Simulation summary

crystal; symmetry; system; measured; functional; result
BiSrRbO3; P-3m1; -; -; r²SCAN; "ρ 5.89 g/cm3; decomposition energy ΔEd (compound minus competing phases) -21 meV atom⁻¹; E_coh 4.21 eV per atom"
sapphire (Al2O3); -; -; band gap = 8.7 eV (α, single crystal); HSE06; calculated energy gap 8.16 eV
ZrOS; P213; -; -; r2SCAN with independent particles and HSE06's gap; "independent-particle electronic dielectric constant 6.55; Vd 18.1; polarization-dependent absorption edge shift 0.00 eV; absorption coefficient at 589 nm 0.00 per μm"
Ir4Te7Se; P3m1; -; -; PBEsol with the coupling to phonons; γ 30.31 mJ/(mol K²)
MoP; P63/mmc; -; -; PBEsol; magnetic moment 0.00 μB per atom
Sn2Cs2S5; P-43m; gap: G0W0, wavelength: 589, thickness: 500; -; G0W0 from r2SCAN; one-shot GW gap Eg to which the spectrum is adjusted 4.04 eV
Th5Si4Te3; R3m; -; -; r2SCAN, from the Fermi surface; mean plasma energy ħω_p 3.93 eV
ordered K0.5Li0.5Br; Cmcm; -; -; the Bethe-Salpeter equation (on r2SCAN's bands); "BSE binding energy of the lowest singlet exciton 0.885 eV; splitting between the lowest singlet and the lowest bright exciton 0.000 meV; splitting between the lowest singlet and the first non-dark singlet 0.000 meV; total oscillator strength per unit volume of the lowest-energy bright exciton 2.65 per nm³; oscillator strength of the first bright exciton along its strongest polarization direction 8.0 per nm³; E(S1) − E(T1) 173.3 meV"
LiFe2Si; Pmmn; -; -; r²SCAN; mean atomic volume 11.7 A^3/atom
Na2S4O6·2H2O; C2; -; -; r²SCAN; "ρ 2.12 g/cm3; decomposition energy ΔEd (compound minus competing phases) 40 meV atom⁻¹; E_coh 3.85 eV per atom"
ScHgO2F; Pmmm; -; -; HSE06; magnetic moment 0.00 μB per atom
Cd3LaTlSe5; P3m1; -; -; r2SCAN+rVV10; calculated energy gap 1.33 eV